DFT results

Q: What does r2SCAN+rVV10 give for a 4-atom Ti cluster on single-layer hexagonal BN (unreacted on the surface) (remark: this method missed its lab check)?
A: The energy of the heaped or upright form less the flat-lying form is 0.23 eV.

Q: What does B3LYP-D4/C-PCM give for water-solvated Si(SiH3)3-F (before reaction begins at the bond denoted by the dash)?
A: The Si-F distance (bond to the leaving group) is 1.655 Å.

Q: What does HSE06-D3(BJ)//r2SCAN+rVV10 give for the reaction Si2H6(g) + H* → Si2H5* + H2(g) (exchange with a surface group; the molecule's Si atom gives one of its own H atoms to the leaving group, and takes the surface's) at a surface Si atom on H-covered Si(001)-2×1 (slab model with a 2.36 nm² lateral cell) (remark: not checked against measurements)?
A: The adsorption energy before reaction (negative if bound) is -0.53 eV, the reaction energy (from the separated reactants to the separated products) is -0.49 eV, the reaction energy (from the separated reactants to the adsorbed products, before desorption) is -0.57 eV and the desorption energy of the gaseous product is 0.08 eV.

Q: What does DFT-PBEsol give for In (indium metal) (No. 139) (body-centred tetragonal structure, in tension along [100], other stresses relaxed) (remark: in r2SCAN the structure is unstable, or nearly so, even before it's strained; so low a stress is rough, and there may be a later peak; the structure may change to another form before the highest stress)?
A: The true tensile stress (at 1.38% tensile strain) is 0.13 GPa, the true tensile stress (at 1.75% tensile strain) is 0.15 GPa, the true tensile stress (at 1.94% tensile strain) is 0.14 GPa and the true tensile stress (at 2.1% tensile strain) is 0.17 GPa.

Task: estimate the DFT (r2SCAN) result for Sn on Al's site in alpha-Al2O3 (R-3c) (charge -1) (remark: such values missed their lab check).
Answer: initial-state O 1s binding-energy shift from the perfect crystal (mean over 3 atoms 2.2 Å from the defect's centre) -1.12 eV, initial-state O 1s binding-energy shift from the perfect crystal (mean over 3 atoms 2.4 Å from the defect's centre) -0.75 eV, initial-state O 1s binding-energy shift from the perfect crystal (mean over 3 atoms 3.0 Å from the defect's centre) -0.19 eV and initial-state O 1s binding-energy shift from the perfect crystal (mean over 2 atoms 4.2 Å from the defect's centre) -0.72 eV

Q: What does HSE06 on r2SCAN+rVV10 geometries give for TiO2 in the α-PbO2 structure with 1 Ti replaced by Pb and 1 oxygen vacancy in a cell of 12 formula units (most stable configuration found, fully relaxed cell, P1 symmetry) (remark: not checked against measurements; the α-PbO2-type cell is partly reconstructed; the α-PbO2-type cell's phonons weren't tested)?
A: The calculated band gap is 3.81 eV.

Task: estimate the PBE0-D3(BJ)//ωB97X-D3(BJ) result for the electron-impact fragmentation of GaBr3(C2H4) gas into the anion GaBr3⁻ and the cation C2H4⁺ (remark: not checked against measurements).
Answer: thermochemical threshold energy at 0 K 8.59 eV

Task: estimate the rev-vdW-DF2 result for the reaction CHC* → CH* + C* on N-terminated ε-TaN(10-11).
Answer: C-C distance in the transition state (breaking bond) 2.33 Å, magnitude of the transition state's imaginary frequency (rigid slab) 392 cm-1, net Bader charge on the adsorbate in the transition state -1.77 e and zero-point correction to the forward barrier -0.06 eV

Task: estimate the HISS result for O vacancy with 2 added H atoms near the amorphous HfO2/amorphous InGaZn4O7 interface (1.8 angstroms inside the HfO2 (amorphous) from interface 1) (remark: one site in one model; the defect moves or rebonds away from this site; a lower structure may be missing; the passivant doesn't stay bonded at the defect; not checked against measurements).
Answer: binding energy (positive if bound) relative to 2 free H atoms (Fermi level at the VBM of amorphous InGaZn4O7) 11.31 eV, binding energy (positive if bound) relative to 2 free H atoms (Fermi level at mid-gap of amorphous InGaZn4O7) 7.91 eV and binding energy (positive if bound) relative to 2 free H atoms (Fermi level at the CBM of amorphous InGaZn4O7) 4.52 eV

Q: What does rev-vdW-DF2//r2SCAN+rVV10 give for the reaction NiCl* + F* + HCl(g) → NiCl2* + HF(g) at a top Ni atom (originally bonded to 5 F) on (110) NiF2 surface (periodic surface cell, 1.20 nm² in area) (remark: not checked against measurements; a state may be metastable; its electronic state is in doubt)?
A: The reaction energy of the ligand's uptake is -0.20 eV.

Q: What does HSE06 (partly with r2SCAN force constants) + T-matrix and Boltzmann transport give for the boron monovacancy (V_B) in zinc blende boron monophosphide (q = -3, no scattering by free electrons or holes) (remark: the same calculation in r2SCAN missed its lab check on dopants that give free carriers; from a small supercell, whose images affect the defect strongly; a lower structure may have been missed; this charge state may not be the stable one)?
A: The lattice thermal conductivity at 300 K (1e17 defects/cm³) is 533 W/(m K), the lattice thermal conductivity at 300 K (1e18 defects/cm³) is 508 W/(m K), the lattice thermal conductivity at 300 K (1e19 defects/cm³) is 385 W/(m K), the lattice thermal conductivity at 300 K (1e20 defects/cm³) is 183 W/(m K) and the lattice thermal conductivity at 300 K (1e21 defects/cm³) is 63.7 W/(m K).

Task: estimate the ωB97M-V//ωB97X-D3(BJ) result for VO2(OH)⁻(g) → VO2⁻(g) + OH(g) (remark: not checked against measurements; unsure, as CCSD(T) disagrees).
Answer: dissociation energy at 0 K 5.13 eV

Task: estimate the r2SCAN-D4//PBE0-D3(BJ) result for the gas-phase reaction Si(NMe2)3(OPh) → Si(NMe2)3 + OPh (remark: not checked against measurements).
Answer: bond dissociation enthalpy at 298 K 406.4 kJ/mol

Task: estimate the ωB97X-D3(BJ) result for the gas-phase reaction Si(CH3)3(NHSi(CH3)3) + cyclo[OSiH2OSiH2] → Si(CH3)3(NHSiH2OSiH2OSi(CH3)3) (second reactant: a molecular model of a siloxane ring of two Si; surface modeled: silica).
Answer: Si-N distance (reacting bond in the first reactant) 1.73 Å, Si-N Mayer bond order (reacting bond in the first reactant) 1.08, Hirshfeld charge on the Si at the reaction site in the first reactant 0.42 e, Si-O distance (reacting bond in the second reactant) 1.68 Å, Si-O Mayer bond order (reacting bond in the second reactant) 1.06 and Hirshfeld charge on the Si at the reaction site in the second reactant 0.5 e

Q: What does PBEsol on r2SCAN geometries give for the recoil ejection of O(CH3) from the surface of α-cristobalite SiO2(101) with 4.9 OCH3 per nm² (kick along the outward normal to the group O(CH3) as a whole, which has 1 O-Si bond to the surface and whose O lies 1.83 Å below the highest atom, 1.63 nm² cell at 0 K) (remark: not checked against measurements)?
A: The frozen-atom removal energy (to take neutral O(CH3) far away with every atom frozen) is 5.58 eV.

Q: What does optB88-vdW//rev-vdW-DF2 give for the surface reaction HF* + O* → OH* + F* on the Ir(211) surface (remark: not checked against measurements)?
A: The reaction energy (each species adsorbed separately) is -0.58 eV.

Q: What does ωB97X-D3(BJ) give for gaseous MgH(OH) (name: hydrido(hydroxo)magnesium)?
A: The zero-point energy is 0.470 eV, the lowest harmonic wavenumber is 180 cm-1 and the highest harmonic wavenumber is 4084 cm-1.

Q: What does LAK on r2SCAN geometries give for an O atom (bonded to 1 In and 2 Ga at 1.86 to 2.14 Å) in amorphous InGaZnO4 cooled from the melt at 270 K/ps (defect-free quenched configuration #6) (remark: such values missed their lab check; a learned potential made the glass)?
A: The quadrupole coupling C_Q of ¹⁷O is 4.44 MHz.

Q: What does rev-vdW-DF2//r2SCAN+rVV10 give for the reaction Al* + F* + Ga(NMe2)3(g) → Al(NMe2)* + GaF(NMe2)2(g) at a top Al atom (originally bonded to 4 F and 2 O) on amorphous AlOF (in a rebuilt form of the surface, 1.39 nm² cell) (remark: not checked against measurements; one site of one small amorphous model)?
A: The reaction energy of the ligand's uptake is 0.05 eV.

Q: What does harmonic transition-state theory on rev-vdW-DF2 give for the reaction Ti(CH3)Cl3* + Si* → Ti(CH3)Cl2* + SiCl* on Si-terminated C49-TiSi2(021) (axes a < c < b) (remark: this method missed its lab check on barriers; the surface itself rearranges)?
A: The log10 of the backward rate constant in s⁻¹ (300 °C, per site at unit coverages) is -0.4.

Q: What does harmonic transition-state theory on optB88-vdW//rev-vdW-DF2 give for the surface reaction MoI2_ads → MoI_ads + I_ads on single-crystal Mo(111) (remark: the same calculation in rev-vdW-DF2 missed its lab check on barriers)?
A: The log10 of the forward rate constant in s⁻¹ (200 °C) is 8.8, the log10 of the forward rate constant in s⁻¹ (300 °C) is 9.4, the log10 of the forward rate constant in s⁻¹ (400 °C) is 9.8 and the log10 of the backward rate constant in s⁻¹ (300 °C, per site at unit coverages) is 8.9.

Q: What does hybrid DFT (HSE06) give for Al_Ga+F near the a-SiO2/a-InGaZnO4 interface (model 2) (4.1 angstroms inside the InGaZnO4 (amorphous) from interface 1) (remark: one site in one model; includes a wider rearrangement of the stack; not checked against measurements)?
A: The passivation reaction energy (negative if exothermic) exchanging atoms with F2 molecules (Fermi level at mid-gap of amorphous InGaZnO4) is -1.40 eV and the passivation reaction energy (negative if exothermic) from HF, releasing 1/2 H2 (Fermi level at mid-gap of amorphous InGaZnO4) is 1.50 eV.

Task: estimate the DFT (LDA) result for tetragonal P42/nmc Hf0.5Zr0.5O2 with La and Ta substituting 12.5% and 12.5% of the cations, respectively (zero external stress, random alloy modelled by one Hf12Zr12La4Ta4O64 SQS) (remark: the same calculation in r2SCAN+rVV10 missed its lab check; the polar phase is strongly distorted; the tetragonal cell is distorted, and is tetragonal only on average).
Answer: energy relative to the polar Pca21 phase -37.3 meV per formula unit

Task: estimate the LAK on r2SCAN geometries result for an O atom (bonded to 2 Ga and 1 Zn; 2.79 Å from the defect) at interstitial H (charge +1; as a hydroxyl; nearest metals Ga at 2.5 Å, Zn at 2.6 Å, Ga at 2.8 Å, Ga at 3.4 Å and Zn at 3.5 Å) in a-Ga-Zn-O (cation ratio Ga:Zn = 5:1) (remark: such values missed their lab check; a learned potential made the glass; includes a lasting rearrangement of the glass).
Answer: quadrupole coupling C_Q of ¹⁷O 5.68 MHz